First-principles data

monoclinic zirconium oxide (P21/c), complex of a F interstitial and a F atom occupying an O lattice site, charge +1, spin 1/2, on the O site with 3 Zr at a mean 2.09 Å, about C1 symmetry, nucleus: Zr with 7 O at 2.05 to 2.27 Å, 3.53 Å from the atom with the most spin by HSE06 → quadrupole coupling eQVzz/h of ⁹¹Zr -19.7 MHz, field-gradient asymmetry η 0.19, net spin on the atom (in its Voronoi cell) -0.001 electrons, net d spin on the atom (in its PAW sphere) -0.001 electrons
hafnium zirconate (HfZrO4) (Pc), complex of a W atom occupying a Hf lattice site and a Ga atom occupying a Hf lattice site, polar orthorhombic phase, Hf and Zr in alternate (001) planes, charge 0, spin 1/2, about C1 symmetry, nucleus: Zr with 7 O at 2.02 to 2.32 Å, 3.46 Å from the atom with the most spin by r2SCAN on HSE06 geometries (remark: not checked against measurements; the sign means little, as η is near 1) → quadrupole coupling eQVzz/h of ⁹¹Zr 24.8 MHz